DFT results

Crystal & Space group & System & Functional & Remark & Lattice thermal conductivity at 300 K (1e21 defects/cm³) [W/(m K)] \\
\hline
3C-SiC & F$\bar{4}$3m, no. 216 & Mo substituting for Si ($\mathrm{Mo_{Si}}$), q = +2, without phonon-carrier scattering & HSE06 (partly with r2SCAN force constants) + T-matrix and Boltzmann transport & the same calculation in r2SCAN missed its lab check on dopants that give free carriers; the defect's scattering is probably a little low; may not be converged in the phonon mesh; rough, as it's largely extrapolated to long waves; from a small supercell, whose images affect the defect strongly & 74.6 \\